Calculated properties

Compound, Symmetry, Theory, Result
orthorhombic LiCuFeO4, "Imma, no. 74", r2SCAN+U shifted to the HSE06 gap, index of refraction along a at a wavelength of 589 nm 2.85; index of refraction for b-polarized light (589 nm) 3.01; index of refraction along c at a wavelength of 589 nm 2.19
orthorhombic Sc5Pd6Ag, "Immm, no. 71", r²SCAN, worst-axis resistivity scaling figure of merit ρ0 × λ 12.3 ×10⁻¹⁶ Ω m²
orthorhombic Mg3CuGa2, "Ibam, no. 72", r²SCAN, atomic volume 18.2 Å³ per atom
cubic erbium monobismuthide, "Fm-3m, no. 225", r2SCAN+rVV10, Er 5d PDOS per atom integrated over occupied states 2.0; Bi 6s PDOS per atom integrated over occupied states 1.6; normalized first moment of the occupied Bi 6s projected density of states about EF -10.97 eV; Bi 6p PDOS per atom integrated over occupied states 3.9; normalized first moment of the occupied Bi 6p projected density of states about EF -2.46 eV